Task: estimate the HSE06 ΔSCF on r²SCAN geometries result for a-In-Ga-O (cation ratio In:Ga = 2:1) (free of defects) (remark: such values missed their lab check; a learned potential made the glass).
Answer: change in the mean binding-energy difference O 1s less In 3d (relative to crystalline In2O3, highest of 8 quenched samples) 0.07 eV and scatter (1σ) of the change in the mean binding-energy difference O 1s less In 3d (over 8 quenched samples) 0.06 eV

Task: estimate the HSE06 ΔSCF on r²SCAN geometries result for a-In–Ga–Zn–O with cation ratio In:Ga:Zn = 3:1:1 (non-defective cell, melt-quench realization 5) (remark: such values missed their lab check; a learned potential made the glass).
Answer: change in the mean binding-energy difference O 1s less In 3d (relative to crystalline In2O3) 0.03 eV, change in the mean binding-energy difference O 1s less Ga 2p (relative to crystalline β-Ga2O3) -0.40 eV and change in the mean binding-energy difference O 1s less Zn 2p (relative to crystalline ZnO) -0.48 eV